crystal & symmetry & theory & volume [Å³ per atom] \\
\hline
Au2InSc3 & P4/mmm & PBEsol & 19.9 \\
CaMgSi2Zn & I-4m2 & HSE06 & 19.8 \\